Calculated properties

We ran r2SCAN+rVV10 on Ba2NiAuAs2 (P-6m2) and found that its 4s orbital population per As atom (occupied states) is 1.8, its DOS-weighted average of E − EF over occupied As 4s states is -10.65 eV, its 4p orbital population per As atom (occupied states) is 4.4 and its DOS-weighted average of E − EF over occupied As 4p states is -2.52 eV.
When maricite NaNiPO4 (Pnma) is calculated with r2SCAN+U, the 3d orbital population per Ni atom (occupied states) is 8.2, the occupied Ni 3d band centre relative to the VBM is -2.58 eV, the 3p orbital population per P atom (occupied states) is 1.1, the occupied P 3p band centre relative to the VBM is -5.21 eV, the 2p orbital population per O atom (occupied states) is 5.1 and the occupied O 2p band centre relative to the VBM is -2.96 eV.
When Ca1 Cl8 Na2 Os1 (P2/m) is calculated with r2SCAN+rVV10, the 5d orbital population per Os atom (occupied states) is 6.0, the occupied Os 5d band centre relative to the VBM is -3.31 eV, the 3p orbital population per Cl atom (occupied states) is 5.5 and the occupied Cl 3p band centre relative to the VBM is -2.69 eV.
We ran r2SCAN meta-GGA on Co1 Ni6 Ta2 (C2/m) and found that its 5d orbital population per Ta atom (occupied states) is 4.1, its DOS-weighted average of E − EF over occupied Ta 5d states is -3.38 eV, its 3d orbital population per Co atom (occupied states) is 7.9, its DOS-weighted average of E − EF over occupied Co 3d states is -2.21 eV, its 3d orbital population per Ni atom (occupied states) is 8.8 and its DOS-weighted average of E − EF over occupied Ni 3d states is -2.12 eV.
When Ni2GaAl (Fm-3m) is calculated with r2SCAN meta-GGA, the 3d orbital population per Ni atom (occupied states) is 9.0, the DOS-weighted average of E − EF over occupied Ni 3d states is -2.30 eV, the 4s orbital population per Ga atom (occupied states) is 1.1, the DOS-weighted average of E − EF over occupied Ga 4s states is -8.05 eV, the 4p orbital population per Ga atom (occupied states) is 2.5 and the DOS-weighted average of E − EF over occupied Ga 4p states is -4.67 eV.
We ran r2SCAN meta-GGA on Pd3 Sc1 Sn1 (Cmcm) and found that its 3d orbital population per Sc atom (occupied states) is 1.7, its DOS-weighted average of E − EF over occupied Sc 3d states is -2.63 eV, its 4d orbital population per Pd atom (occupied states) is 9.4, its DOS-weighted average of E − EF over occupied Pd 4d states is -3.18 eV, its 5s orbital population per Sn atom (occupied states) is 1.3 and its DOS-weighted average of E − EF over occupied Sn 5s states is -8.23 eV.
When Ba2 S2 Se2 Ti1 (I4/mmm) is calculated with r2SCAN+rVV10, the 5p orbital population per Ba atom (occupied states) is 6.0, the occupied Ba 5p band centre relative to the VBM is -12.24 eV, the 3d orbital population per Ti atom (occupied states) is 2.7, the 4p orbital population per Se atom (occupied states) is 5.2, the occupied Se 4p band centre relative to the VBM is -1.45 eV and the 3p orbital population per S atom (occupied states) is 4.9.
When Pr2Fe2O3S2 (I4/mmm) is calculated with r2SCAN meta-GGA, the 3p orbital population per S atom (occupied states) is 4.9 and the occupied S 3p band centre relative to the VBM is -3.32 eV.
When Cu2InGe (P21/m) is calculated with r2SCAN meta-GGA, the 4s orbital population per Ge atom (occupied states) is 1.6, the DOS-weighted average of E − EF over occupied Ge 4s states is -8.47 eV, the 4p orbital population per Ge atom (occupied states) is 3.0 and the DOS-weighted average of E − EF over occupied Ge 4p states is -3.44 eV.
We ran r2SCAN meta-GGA on Ce1 Pt1 Sn1 (P-62m) and found that its 5s orbital population per Sn atom (occupied states) is 1.4, its DOS-weighted average of E − EF over occupied Sn 5s states is -7.92 eV, its 5p orbital population per Sn atom (occupied states) is 2.7 and its DOS-weighted average of E − EF over occupied Sn 5p states is -3.17 eV.
When Cl8 Cs1 Ge2 Y1 (P-1) is calculated with r2SCAN+rVV10, the 3p orbital population per Cl atom (occupied states) is 5.4 and the occupied Cl 3p band centre relative to the VBM is -1.95 eV.
When KTl2VSe4 (I-42m) is calculated with r2SCAN+rVV10, the 3p orbital population per K atom (occupied states) is 6.0, the occupied K 3p band centre relative to the VBM is -13.31 eV, the 6s orbital population per Tl atom (occupied states) is 1.8, the occupied Tl 6s band centre relative to the VBM is -4.08 eV, the 6p orbital population per Tl atom (occupied states) is 1.1 and the 3d orbital population per V atom (occupied states) is 3.7.
We ran r2SCAN+rVV10 on C5H5Ag2Cl2NS (P2_1/c) and found that its 4d orbital population per Ag atom (occupied states) is 9.9, its occupied Ag 4d band centre relative to the VBM is -2.54 eV, its 2p orbital population per C atom (occupied states) is 2.6, its occupied C 2p band centre relative to the VBM is -5.78 eV, its 2p orbital population per N atom (occupied states) is 3.0 and its occupied N 2p band centre relative to the VBM is -7.17 eV.
We ran r2SCAN meta-GGA on O4 Se1 Si1 Tb2 (Pbcm) and found that its 5d orbital population per Tb atom (occupied states) is 1.3, its occupied Tb 5d band centre relative to the VBM is -4.67 eV, its 3p orbital population per Si atom (occupied states) is 0.9, its occupied Si 3p band centre relative to the VBM is -6.84 eV, its 2p orbital population per O atom (occupied states) is 5.0 and its occupied O 2p band centre relative to the VBM is -5.25 eV.
We ran r2SCAN meta-GGA on Mg1 Pt6 W1 (Fm-3m) and found that its 5d orbital population per W atom (occupied states) is 4.8, its DOS-weighted average of E − EF over occupied W 5d states is -3.90 eV, its 5d orbital population per Pt atom (occupied states) is 9.0 and its DOS-weighted average of E − EF over occupied Pt 5d states is -3.95 eV.
When CaBi2ScO6 (R3) is calculated with r2SCAN meta-GGA, the 6s orbital population per Bi atom (occupied states) is 1.6, the occupied Bi 6s band centre relative to the VBM is -8.72 eV, the 6p orbital population per Bi atom (occupied states) is 1.3, the occupied Bi 6p band centre relative to the VBM is -4.23 eV, the 3d orbital population per Sc atom (occupied states) is 1.2 and the occupied Sc 3d band centre relative to the VBM is -3.17 eV.
When Au3 Bi1 Ga2 (Pmmn) is calculated with r2SCAN meta-GGA, the 5d orbital population per Au atom (occupied states) is 9.6, the DOS-weighted average of E − EF over occupied Au 5d states is -4.92 eV, the 4s orbital population per Ga atom (occupied states) is 1.3, the DOS-weighted average of E − EF over occupied Ga 4s states is -6.58 eV, the 4p orbital population per Ga atom (occupied states) is 2.2 and the DOS-weighted average of E − EF over occupied Ga 4p states is -3.96 eV.
We ran r2SCAN+rVV10 on Au3 Bi3 Sn2 (Cmcm) and found that its 5d orbital population per Au atom (occupied states) is 9.6, its DOS-weighted average of E − EF over occupied Au 5d states is -4.90 eV, its 5s orbital population per Sn atom (occupied states) is 1.7, its DOS-weighted average of E − EF over occupied Sn 5s states is -6.99 eV, its 5p orbital population per Sn atom (occupied states) is 2.5 and its DOS-weighted average of E − EF over occupied Sn 5p states is -3.54 eV.
When Rh2 Sn1 Ta1 (I4/mmm) is calculated with r2SCAN meta-GGA, the 5p orbital population per Sn atom (occupied states) is 2.8 and the DOS-weighted average of E − EF over occupied Sn 5p states is -4.58 eV.
When Ir2 La1 V2 (I4/mmm) is calculated with r2SCAN meta-GGA, the 5d orbital population per La atom (occupied states) is 2.3, the DOS-weighted average of E − EF over occupied La 5d states is -2.55 eV, the 4f orbital population per La atom (occupied states) is 0.2, the DOS-weighted average of E − EF over occupied La 4f states is -2.19 eV, the 3d orbital population per V atom (occupied states) is 3.8 and the DOS-weighted average of E − EF over occupied V 3d states is -2.38 eV.
When Ga2 Mn1 Ni2 (P-3m1) is calculated with r2SCAN meta-GGA, the 4p orbital population per Ga atom (occupied states) is 2.4 and the DOS-weighted average of E − EF over occupied Ga 4p states is -3.63 eV.
When tau-boride Hf3Ni20B6 is calculated with r2SCAN meta-GGA, the 5d orbital population per Hf atom (occupied states) is 3.1, the DOS-weighted average of E − EF over occupied Hf 5d states is -3.37 eV, the 3d orbital population per Ni atom (occupied states) is 8.8, the DOS-weighted average of E − EF over occupied Ni 3d states is -2.29 eV, the 2p orbital population per B atom (occupied states) is 2.8 and the DOS-weighted average of E − EF over occupied B 2p states is -4.71 eV.
We ran r2SCAN meta-GGA on Mg1 Mn1 S4 Zr1 (Imma) and found that its 3d orbital population per Mn atom (occupied states) is 5.3, its occupied Mn 3d band centre relative to the VBM is -2.88 eV, its 4d orbital population per Zr atom (occupied states) is 2.5, its 3p orbital population per S atom (occupied states) is 5.0 and its occupied S 3p band centre relative to the VBM is -3.28 eV.
When Co1 Ga1 Pt1 Sc1 (F-43m) is calculated with r2SCAN meta-GGA, the 4s orbital population per Ga atom (occupied states) is 1.2, the DOS-weighted average of E − EF over occupied Ga 4s states is -7.30 eV, the 4p orbital population per Ga atom (occupied states) is 2.7 and the DOS-weighted average of E − EF over occupied Ga 4p states is -3.49 eV.
We ran r2SCAN+rVV10 on Cl12 La7 Pt1 (R-3) and found that its 3p orbital population per Cl atom (occupied states) is 5.4 and its DOS-weighted average of E − EF over occupied Cl 3p states is -5.84 eV.
When Ge3 Ni2 Y3 (Cmcm) is calculated with r2SCAN meta-GGA, the 4p orbital population per Ge atom (occupied states) is 3.1 and the DOS-weighted average of E − EF over occupied Ge 4p states is -2.82 eV.
When Li4 O5 Ta1 (I4/m) is calculated with r2SCAN meta-GGA, the 5d orbital population per Ta atom (occupied states) is 2.4, the DOS-weighted average of E − EF over occupied Ta 5d states is -3.61 eV, the 2p orbital population per O atom (occupied states) is 5.0 and the DOS-weighted average of E − EF over occupied O 2p states is -2.04 eV.
We ran r2SCAN meta-GGA on Ga3 Ge2 La3 Rh1 (P-62m) and found that its 5d orbital population per La atom (occupied states) is 2.2, its DOS-weighted average of E − EF over occupied La 5d states is -2.51 eV, its 4f orbital population per La atom (occupied states) is 0.2, its DOS-weighted average of E − EF over occupied La 4f states is -1.83 eV, its 4d orbital population per Rh atom (occupied states) is 8.2 and its DOS-weighted average of E − EF over occupied Rh 4d states is -2.64 eV.
When C8H14N4NiO8 (C2/c) is calculated with r2SCAN+rVV10, the 2p orbital population per N atom (occupied states) is 3.5, the occupied N 2p band centre relative to the VBM is -5.38 eV, the 1s orbital population per H atom (occupied states) is 0.5 and the occupied H 1s band centre relative to the VBM is -7.24 eV.
We ran r2SCAN+rVV10 on C18H20CdN6O8 (P-1) and found that its 2p orbital population per N atom (occupied states) is 3.4, its occupied N 2p band centre relative to the VBM is -4.91 eV, its 1s orbital population per H atom (occupied states) is 0.6 and its occupied H 1s band centre relative to the VBM is -6.39 eV.
We ran r2SCAN meta-GGA on Ag1 Au2 Pt1 Sc4 (R-3m) and found that its 5d orbital population per Au atom (occupied states) is 9.6 and its DOS-weighted average of E − EF over occupied Au 5d states is -5.28 eV.
We ran r2SCAN+rVV10 on Ba4 I3 Pt1 (P2/c) and found that its 5p orbital population per Ba atom (occupied states) is 6.0, its DOS-weighted average of E − EF over occupied Ba 5p states is -14.72 eV, its 5d orbital population per Pt atom (occupied states) is 9.4, its DOS-weighted average of E − EF over occupied Pt 5d states is -3.01 eV, its 5p orbital population per I atom (occupied states) is 5.7 and its DOS-weighted average of E − EF over occupied I 5p states is -5.38 eV.